Q: What does r2SCAN give for Sr2Cu2TeSeF2 (P4mm)?
A: The electron DOS mass mde is 0.33 m_0, the CB effective density of states at 300 K is 4.7e+18 cm^-3, the spacing of the two lowest CBs is 0.37 eV, the hole effective mass is 0.81 m_0, the hole density-of-states effective mass is 3.8 m_0 and the VB effective density of states at 300 K is 1.8e+20 cm^-3.

Q: What does r2SCAN give for Hf3ZrRu2 (P4/mmm)?
A: The average net Bader charge per Hf atom is 1.06 e, the average net Bader charge per Zr atom is 0.27 e and the average net Bader charge per Ru atom is -1.68 e.

Q: What does r2SCAN+U give for Ra3CoTa2O9 (P-3m1)?
A: The Ta–O nearest-neighbor distance is 1.93 angstrom, the Co–O nearest-neighbor distance is 2.18 angstrom and the Ra–O nearest-neighbor distance is 2.92 angstrom.

Q: What does r2SCAN+SOC give for MgCd4S5 (I-4)?
A: The spin splitting ΔEVB is 0.00 meV and the conduction-band spin splitting is 0.00 meV.

Task: estimate the r2SCAN+rVV10 result for CuCd2Cl6 (C2/m).
Answer: Cu–Cl nearest-neighbor distance 2.28 angstrom and Cd–Cl nearest-neighbor distance 2.54 angstrom

Task: estimate the r2SCAN+rVV10 result for Tl3InSe2 (C2/m).
Answer: DOS at the Fermi level (SOC included) 0.16 per eV per atom

Q: What does r2SCAN+rVV10 give for RbKNiH6 (P3m1)?
A: The Ni–H nearest-neighbor distance is 1.50 angstrom, the K–H nearest-neighbor distance is 2.74 angstrom and the Rb–H nearest-neighbor distance is 2.82 angstrom.

Q: What does r2SCAN give for MgSeF6 (P21/c)?
A: The C44 is 16.2 GPa, the C55 is 18.9 GPa, the C66 is 62.3 GPa, the C15 is -0.2 GPa, the C25 is -0.2 GPa and the C35 is 1.4 GPa.

Q: What does r2SCAN give for Pd6Ge2Sb (P-62m)?
A: The hyperbolic bandwidth is 0.00 eV and the mean imaginary dielectric constant ε₂ due to interband transitions at wavelengths of 800 to 2500 nm is 37.

Task: estimate the r2SCAN result for La8Co3Au2 (C2/m).
Answer: La 5d electron count per atom (filled states) 2.2, La 5d-band center vs. EF (occupied states) -1.58 eV, La 4f electron count per atom (filled states) 0.2, La 4f-band center vs. EF (occupied states) -1.50 eV, Co 3d electron count per atom (filled states) 8.0 and Co 3d-band center vs. EF (occupied states) -1.69 eV

Task: estimate the r2SCAN result for Ta3Fe8Al (P3m1).
Answer: partial DOS of Ta 5d states at EF per eV and Ta atom 0.78, partial DOS of Fe 3d states at EF per eV and Fe atom 0.47 and partial DOS of Al 3p states at EF per eV and Al atom 0.23

Task: estimate the r2SCAN+rVV10 shifted to the HSE06 gap result for ThP2O6F2 (P-3m1).
Answer: direct absorption edge (α = 1 μm⁻¹) 7.29 eV, theoretical absorption threshold measured from the band-gap energy 0.41 eV, direct absorption edge (α = 10 μm⁻¹) 7.50 eV, direct-transition absorption coefficient α(589 nm) 0.00 per μm and ideal solar conversion efficiency of a 0.5 micron thick PV cell without phonon-assisted absorption 0.0 %